## Ni3Pt in #194, (10-11) face
r²SCAN results
surface energy: 2.14 J/m2

## Zr6CBr12 in R-3
r²SCAN results
bulk modulus: 21 GPa

## Sc2Si3O9 in P-1
r²SCAN results
magnetic moment: 0.00 μB/atom

## Fe2CoNi in Fm-3m
r²SCAN results
magnetic moment: 2.21 μB/atom

## Mg4Pt3H5 in #107, (211) face
r²SCAN results
surface energy: 1.00 J/m2

## ScRh2In in #194
r²SCAN results
shear modulus: 33 GPa
Young's modulus: 92 GPa

## GdZnPO in #166
r²SCAN results
theoretical least direct gap: 1.52 eV

## CuAgP4 in #7
r²SCAN results
volume: 17.6 Å³/atom

## Mn3Fe5O12 in #148
r2SCAN+U results
magnetic moment: 0.00 μB/atom

## AgAsTeO6 in P-31c
HSE06 results
theoretical least direct gap: 2.11 eV

## Ta2W2B in #63, (101) face
r²SCAN results
work function: 4.75 eV

## terbium niobate in #141
r2SCAN, Reuss's bound at 300 K results
Reuss bulk modulus at 300 K by r2SCAN: 135.5 GPa

## CdZn3Se4 in #31
r2SCAN+rVV10 results
formation energy: -0.80 eV/atom

## BaBiO2I in #63
Meep, on r2SCAN with the gap of HSE06 results
wire-grid extinction ratio at 193 nm: 35.4 dB
wire-grid transmittance at 193 nm: 23 %

## antifluorite lithium telluride
r²SCAN results
density: 3.40 g/cm³
energy above competing phases: -254 meV/atom
cohesive energy: 3.00 eV/atom
expt.: density 3.39 g/cm³ (fluorite, X-ray), cohesive energy 2.97 eV per atom (heats of formation)

## ZnAl2SiN4 in #4
r²SCAN results
density: 4.08 g/cm³
energy above competing phases: 18 meV/atom
cohesive energy: 5.35 eV/atom

## Pd2S in #134
r²SCAN results
density: 7.45 g/cm³
energy above competing phases: 196 meV/atom
cohesive energy: 3.86 eV/atom
states at Fermi level: 0.57 per eV per atom

## AlBP2 in #122
r2SCAN+rVV10 results
formation energy: -0.44 eV/atom

## Ti3Co2Cu2Sb4 in P-4m2
HSE06 results
theoretical least direct gap: 0.65 eV

## CsYTe2 in R-3m, temperature: 900, bands: hse06, carriers: holes, doping: 19
strained cells' stresses (r2SCAN) results
longitudinal modulus, as AMSET was given it: 52 GPa

## Sn5As2Te2 in #164
r2SCAN, from the optical spectrum results
plasma energy of the free electrons: 2.74 eV

## Zn2NiO4 in P4122, (103) surface, no spin
r2SCAN+U results
remark: may be polar
surface energy: 1.55 J/m2

## NaPt2S3 in #186, (10-13) face
r2SCAN+rVV10 results
remark: may be polar
surface energy: 0.83 J/m2

## LiSrB2 in #123, (001) face
r2SCAN+rVV10 results
surface energy: 0.39 J/m2